crystal & system & theory & remark & increase in resistance-area product over the clean boundary [fΩ m²] & resistance–area product (RA) [fΩ m²] & average reflection probability R for electrons incident from the ($\bar{2}$ $\bar{1}$3 5) grain [%] & average reflection probability R for electrons incident from the ($\bar{3}$ $\bar{3}$ 2) grain [%] & G/A (Landauer) [×10¹⁵ S/m²] \\
\hline
O at the asymmetric 33.6° grain boundary (-2 -13 5)/(-3 -3 2) (Σ33) in bcc Mo & lowest arrangement found, 5.73 solute atoms per nm² & LAK + Landauer transport & the same calculation in r2SCAN missed its lab check on pure metals' clean boundaries; a lower structure may exist & 0.322 & 1.21 & 58.8 & 58.4 & 0.4852 \\